Calculated properties

Crystal  Space group  Method  Energy of the dominant peak in the electron energy-loss spectrum from time-dependent DFT [eV]
Na3SrAu  #99  time-dependent LDA  6
HfRu3B  #221  time-dependent r2SCAN  24.1
LiZr2S4  #10  time-dependent LDA  20.0
W9Al2Si  #131  time-dependent r2SCAN  23.6
lithium aluminum disulfide  #166  time-dependent LDA  19.2
elpasolite cesium sodium lanthanum chloride  #225  time-dependent LDA  22.4
RuOs3AlSi3  #146  time-dependent r2SCAN  24.3
BeB2C  #166  time-dependent LDA  23.6
MgHCl  #129  time-dependent LDA  18.8
PuCl2  #136  time-dependent LDA  14.4
Mg(OH)Cl  R3m  time-dependent LDA  20.5
Cs2PuCl6  P-3m1  time-dependent LDA  21.2
RhIrSi2  #11  time-dependent LDA  23.3
pyrite ferrous disulfide  #205  time-dependent LDA  25.2
Ir2H  P-31m  time-dependent LDA  32.2
MoSi2-type OsAl2  -  time-dependent LDA  20.5